At the r²SCAN+rVV10 level, B2H6 adsorbed on bare Ti(0001) (coverage 0.84 per nm², reacted: split into BH2 (on Ti), BH3 (on Ti) and H (on Ti), 3 B-H bonds opened) (remark: the slab's magnetism is unchecked; the slab's magnetism is probably much exaggerated) shows a nonlocal dispersion contribution to the adsorption energy of -0.31 eV. At the r²SCAN+rVV10 level, F2 on the 2×1 Ge(100) surface, each dimer half OH- and half H-terminated, with the OH ends all on one side of the row (coverage 0.78 per nm², reacted: split into 2 × F (on Ge), 1 F-F bond opened) shows a nonlocal dispersion contribution to the adsorption energy of -0.14 eV.